Computed values

monoclinic NiCo2Se4 (No. 12), (0 1 0) face, film thickness 3.5 Å by GGA-PBEsol => electronic density of states near the Fermi level (within about 0.2 eV) 0.861 states/eV per atom